Calculated properties

crystal	symmetry	system	method	calculated energy gap [eV]
tetragonal BaZnTiSe₄	P4/nbm	-	DD-r2SCANH	3.16
orthorhombic CaMg₂Se₃	Immm	on the lattice of CaMg2S3	HSEsol	3.11
rhombohedral Sr₄SSe₃	R-3m	-	MN15	4.27
cubic PdAlSb	F-43m	-	r²SCAN	0.00
orthorhombic PbCdSn₂Se₄	Pmmm	-	sX-LDA	0.00
tetragonal W₂P	I4/mcm	-	GGA-PBEsol	0.00
tetragonal VNi₆Bi	P4/mmm	-3% biaxial strain in the (001) plane, other dimensions held	HISS	0.00
tetragonal Zr₂AgGa	P4/mmm	-	DFT-LDA	0.00